We ran DFT (r2SCAN) on TaWN2 [Pmm2] (+3% biaxial strain in the (010) plane) and found that its min. optical phonon freq. at Γ (imag. as negative) is 105.4 1/cm.